Calculated properties

DFT-PBEsol predicts that MoTi3N2 in Pc, monoclinic has an electronic density of states near the Fermi level (within about 0.4 eV) of 0.568 states/eV per atom and a relative energy vs. Imm2 ordering of -12.62 meV atom⁻¹.
vdW-DF-cx predicts that Cu5Au3Sb8 in P-3m1, trigonal has an electronic density of states near the Fermi level (within about 0.4 eV) of 0.428 states/eV per atom.
DFT-PBEsol gives Al6ZnAgHf4 in C2/m, monoclinic an electronic density of states near the Fermi level (within about 0.4 eV) of 0.560 states/eV per atom.
DFT-PBEsol gives PtSi5C5Sn in P3m1, trigonal (+2.4% uniaxial strain along [1-100]) an electronic density of states near the Fermi level (within about 0.4 eV) of 0.130 states/eV per atom, a strain energy of 6.138 meV atom⁻¹ and a σ (uniaxial, tension positive) of 6.718 GPa.
DFT-r2SCAN predicts that Sn4TaS9Se in P3m1, trigonal has an electronic density of states near the Fermi level (within about 0.4 eV) of 0.149 states/eV per atom.
rSCAN gives CoCuRu in P3m1, trigonal an electronic density of states near the Fermi level (within about 0.4 eV) of 0.847 states/eV per atom and a maximum atom-resolved spin moment of 1.873 μ_B.
DFT-PBE predicts that Ni7PtSi8 in Cm, monoclinic (at 7.5 GPa) has an electronic density of states near the Fermi level (within about 0.4 eV) of 0.282 states/eV per atom.
DFT-PBEsol predicts that TiHf5N6 in P-3m1, trigonal has an electronic density of states near the Fermi level (within about 0.4 eV) of 0.322 states/eV per atom.
DFT-PBE predicts that Ni6Pd3Fe2Mn in Pmm2, orthorhombic has an electronic density of states near the Fermi level (within about 0.4 eV) of 0.734 states/eV per atom, an electron spin polarization in an energy window around E_F of -43.69 % and a maximum atom-resolved spin moment of 3.496 μ_B.
DFT (LDA) gives SnCdO2 in P4mm (remark: doubtful: the average over energy may be far from the value at the Fermi level itself, and can even change the other way) an electronic density of states near the Fermi level (within about 0.4 eV) of 0.306 states/eV per atom.
DFT-PBEsol gives Pt3IrSi4 in Cm (-0.5% uniaxial strain along [001]) an electronic density of states near the Fermi level (within about 0.4 eV) of 0.220 states/eV per atom, a strain energy of 0.263 meV atom⁻¹ and a σ (uniaxial, tension positive) of -1.142 GPa.
LAK gives ReNbP in Pnma, orthorhombic an electronic density of states near the Fermi level (within about 0.4 eV) of 0.608 states/eV per atom.
DFT-PBE predicts that Cu4GeSiO8 in I-4, tetragonal has an electronic density of states near the Fermi level (within about 0.4 eV) of 0.625 states/eV per atom, an electron spin polarization in an energy window around E_F of -54.67 % and a maximum atom-resolved spin moment of 0.596 μ_B.
DFT-PBE gives W2Sn2S7Se in Pm an electronic density of states near the Fermi level (within about 0.4 eV) of 0.334 states/eV per atom.
DFT-PBEsol predicts that Bi3Ta2N3O4 in I-4m2 has an electronic density of states near the Fermi level (within about 0.4 eV) of 0.193 states/eV per atom.
DFT (LDA) gives Nb2HfBa3O9 in P4/mmm, tetragonal an electronic density of states near the Fermi level (within about 0.4 eV) of 0.172 states/eV per atom.
revPBE gives ZrNbTaHfO8 in Cmm2, orthorhombic (+2% uniaxial strain along [100]) (remark: doubtful) an electronic density of states near the Fermi level (within about 0.4 eV) of 0.493 states/eV per atom.
DFT-PBE gives CaLi2Si in Pm-3m, cubic an electronic density of states near the Fermi level (within about 0.4 eV) of 0.449 states/eV per atom, an ω_max(Γ) of the simulation cell of 457.9 1/cm and a relative energy vs. Fm-3m ordering of 249.3 meV atom⁻¹.
revPBE predicts that Ta2ZrC3 in C2/m, monoclinic (+2.25% biaxial strain in the (001) plane) has an electronic density of states near the Fermi level (within about 0.4 eV) of 0.299 states/eV per atom.
DFT-PBEsol predicts that CeC3O6H3 in R3m (+2% biaxial strain in the (0001) plane) (remark: doubtful) has an electronic density of states near the Fermi level (within about 0.4 eV) of 0.501 states/eV per atom.
DFT-PBE predicts that Li10CdCa in P6/mmm, hexagonal (remark: doubtful) has an electronic density of states near the Fermi level (within about 0.4 eV) of 0.536 states/eV per atom.
PBE+D3(BJ) gives Mo3ReS6Se2 in P3m1 (+4.5% shear strain between [1-100] and [11-20]) an electronic density of states near the Fermi level (within about 0.4 eV) of 0.221 states/eV per atom, a strain energy of 8.869 meV atom⁻¹ and a tangential stress of 3.586 GPa.
DFT-PBE gives In4AuNi6Pd in Pmm2, orthorhombic (+0.8% biaxial strain in the (001) plane) an electronic density of states near the Fermi level (within about 0.4 eV) of 0.764 states/eV per atom, a strain energy of 1.240 meV atom⁻¹ and a mean biaxial stress (tension positive) of 1.323 GPa.
DFT-PBE predicts that orthorhombic RuSrO3 (-2% uniaxial strain along [001]) has an electronic density of states near the Fermi level (within about 0.4 eV) of 0.831 states/eV per atom.
DFT-PBEsol gives Ti3W3Ru7 in R3m (+1.2% biaxial strain in the (0001) plane) an electronic density of states near the Fermi level (within about 0.4 eV) of 1.207 states/eV per atom, a strain energy of 5.243 meV atom⁻¹ and a mean biaxial stress (tension positive) of 4.952 GPa.
WC predicts that MnS2 in Fd-3m, cubic has an electronic density of states near the Fermi level (within about 0.4 eV) of 0.397 states/eV per atom, an electron spin polarization in an energy window around E_F of -9.68 % and a maximum atom-resolved spin moment of 2.675 μ_B. When MnS2 (pyrite, Pa-3) is measured, the ordered moment is 5 μB (for Mn).
TPSS predicts that WHfN2 in P-6, hexagonal has an electronic density of states near the Fermi level (within about 0.4 eV) of 0.158 states/eV per atom.
vdW-DF predicts that Ti2NbN3 in Pmmm (+1.5% shear strain between [001] and [010]) has an electronic density of states near the Fermi level (within about 0.4 eV) of 0.452 states/eV per atom.
DFT-PBEsol gives lacunar spinel AlMo4S8 in F-43m, cubic (remark: doubtful: the average over energy may be far from the value at the Fermi level itself, and can even change the other way) an electronic density of states near the Fermi level (within about 0.4 eV) of 0.368 states/eV per atom and an electron spin polarization in an energy window around E_F of -11.74 %.
WC predicts that Nb4Ta3N7 in I4mm, tetragonal has an electronic density of states near the Fermi level (within about 0.4 eV) of 0.456 states/eV per atom.
DFT-PBE predicts that Co3Ru5MoNb3 in Pmm2, orthorhombic (+1% uniaxial strain along [001]) has an electronic density of states near the Fermi level (within about 0.4 eV) of 1.083 states/eV per atom, a strain energy of 0.623 meV atom⁻¹ and a σ (uniaxial, tension positive) of 1.901 GPa.
r2SCAN+rVV10 gives W3NbS7Se in P3m1, trigonal (+2% uniaxial strain along [1-100], other dimensions held) an electronic density of states near the Fermi level (within about 0.4 eV) of 0.184 states/eV per atom.